Compound & Space group & Functional & Remark & ΔE_mix vs. Fdd2 SnSe2 and Fdd2 HfSe2 [meV/atom] \\
\hline
HfSe12Sn5 & C2, No. 5 & DFT (LDA) & doubtful: it includes the strain energy of another functional's geometry & 54.53 \\